Calculated properties

- gas-phase ion-pair formation e⁻ + ZrMeCl2 → ZrCl2⁺ + CH3⁻ + e⁻: B2GP-PLYP-D3(BJ)//ωB97X-D3(BJ) (remark: not checked against measurements) thermochemical threshold at 0 K 10.40 eV
- the gas-phase ion-pair formation e⁻ + FeCpCl(CO) → FeCl(CO)⁺ + Cp⁻ + e⁻: r²SCAN-D4//ωB97X-D3(BJ) (remark: not checked against measurements; a ground state's spin is unsure) thermochemical threshold at 0 K 9.54 eV
- gas-phase dissociative ionization e⁻ + Mo(PhEt)(CO)2 → Mo(CO)2 + PhEt⁺ + 2 e⁻, PhEt: ethylbenzene: PBE0-D3(BJ)//ωB97X-D3(BJ) (remark: not checked against measurements; a ground state's spin is unsure) thermochemical threshold at 0 K 11.50 eV
- the gas-phase ion-pair formation e⁻ + CuCl(PF3) → CuCl⁻ + PF3⁺ + e⁻: r²SCAN-D4//ωB97X-D3(BJ) (remark: not checked against measurements) thermochemical threshold at 0 K 11.44 eV
- LuO⁻ formation by electron attachment to gas-phase LuOCl with loss of a neutral chlorine atom: B2GP-PLYP-D3(BJ)//ωB97X-D3(BJ) (remark: not checked against measurements) thermochemical threshold at 0 K 2.84 eV
- gas-phase dissociative ionization e⁻ + GaCl2(OtBu) → GaCl2⁺ + OtBu + 2 e⁻: PBE0-D3(BJ)//ωB97X-D3(BJ) (remark: not checked against measurements) thermochemical threshold at 0 K 11.73 eV
- process CCl₂Br(g) + e⁻ → CCl₂(g) + Br⁺(g) + 2e⁻: ωB97M-V//ωB97X-D3(BJ) (remark: not checked against measurements) thermochemical threshold at 0 K 13.82 eV
- WO(OH)⁻ formation by electron attachment to gas-phase WO₂(OH) with loss of a neutral oxygen atom: ωB97M-V//ωB97X-D3(BJ) (remark: not checked against measurements; a ground state's spin is unsure) thermochemical threshold at 0 K 5.57 eV
- gas-phase dissociative ionization e⁻ + CoCp(NH3) → CoCp + NH3⁺ + 2 e⁻: ωB97M-V//ωB97X-D3(BJ) (remark: not checked against measurements) thermochemical threshold at 0 K 11.41 eV
- electron-induced dipolar dissociation of gaseous CHF=CH into H⁻ and C₂HF⁺, parent molecule: 2-fluorovinyl radical: PBE0-D3(BJ)//ωB97X-D3(BJ) (remark: not checked against measurements) thermochemical threshold at 0 K 12.53 eV
- gas-phase ion-pair formation e⁻ + MoCl(PMe3) → MoCl⁻ + PMe3⁺ + e⁻: PBE0-D3(BJ)//ωB97X-D3(BJ) (remark: not checked against measurements; a ground state's spin is unsure) thermochemical threshold at 0 K 8.19 eV
- gas-phase ion-pair formation e⁻ + c-C5HF7 → C5HF6⁺ (SMILES F[C]1C(F)=CC(F)(F)C1(F)F) + F⁻ + e⁻, parent molecule: 1,3,3,4,4,5,5-heptafluorocyclopentene: ωB97M-V//ωB97X-D3(BJ) (remark: not checked against measurements) thermochemical threshold at 0 K 10.00 eV